First-principles data

formula & space group & system & method & remark & CBM depth below vacuum [eV] & measured \\
\hline
RbF·H$_{2}$O(100) surface & Pnma & O-terminated, with 2 H beneath, from the bulk band edges & r²SCAN & - & 1.81 & - \\
ordered Mg$_{0.5}$Hg$_{0.5}$O(01$\bar{1}$2) surface & R$\bar{3}$m & O-terminated, with MgHg beneath, from the bulk band edges & HSE & - & 3.57 & - \\
n = 2 Ruddlesden–Popper Sr$_{3}$Ti$_{2}$O$_{7}$(001) surface & - & O-terminated, with Sr beneath, from the bulk band edges & r²SCAN & - & 1.61 & - \\
SrGe7P12 & R-3 & (11-20) surface, ending in half a plane of SrGe over P, from the bulk band edges & HSE & - & 3.42 & - \\
Ce1 Cl6 Cs2(0001) surface & P$\bar{3}$m1 & Cs-terminated, with 3 Cl beneath, from the bulk band edges & r2SCAN+rVV10 & - & 5.36 & - \\
NaBr·2H2O & P21/c & (001) surface, ending in H over H, O, H (out of BrHO), H, BrO (out of BrHO) and Na, from the bulk band edges & HSE & - & 1.85 & - \\
rock-salt MnO & Fm-3m & (100) surface, ending in MnO over MnO, from the bulk band edges & HSE & - & 1.81 & - \\
Ag2 Ge1 Te3(11$\bar{1}$) surface & Cc & Te-terminated, with Te and AgGe beneath, from the bulk band edges & r2SCAN+rVV10 & - & 4.72 & - \\
Ca3Al2TiO8 & P21 & (001) surface, ending in 2 O over Ti, from the bulk band edges & HSE & - & 2.54 & - \\
LiRuF6 & R-3 & (10-14) surface, ending in F over F, from the bulk band edges & r²SCAN & - & 7.18 & - \\
ordered Mg$_{0.5}$Cd$_{0.5}$Te(001) surface & I$\bar{4}$2d & terminated by Cd (out of MgCd), with 2 Te beneath, from the bulk band edges & r2SCAN+rVV10 & - & 3.58 & - \\
Ca1 Cu2 F9(01$\bar{1}$1) surface & P321 & terminated by a half layer of F, with F and 3 F beneath, from the bulk band edges & HSE & The work function lies outside the usual range, so it may be wrong; The electron affinity lies outside the usual range, so it may be wrong & 8.53 & - \\
triclinic SmBO$_{3}$(100) surface & - & terminated by 2 O, with Sm beneath, from the bulk band edges & HSE & 4f levels left out & -0.23 & - \\
O3 Sr1 Ti1(100) surface & P4mm & TiO$_{2}$-terminated, with SrO beneath, from the bulk band edges & r²SCAN & - & 4.15 & O3 Sr1 Ti1 (Pm-3m): electron affinity 3.9 eV \\
ordered In$_{0.25}$Al$_{0.75}$As(210) surface & P$\bar{4}$3m & terminated by a half layer of InAl, with As beneath, from the bulk band edges & HSE & - & 3.49 & - \\
In4 Se3(100) surface & Pnnm & In-terminated, with In and InSe beneath, from the bulk band edges & HSE & - & 3.76 & - \\